Within DFT-PBE, orthorhombic iron palladium boride FePdB2 (Amm2) (+2.4% biaxial strain in the (001) plane, other dimensions held) is found to have a computed band-gap energy of 0.0 eV.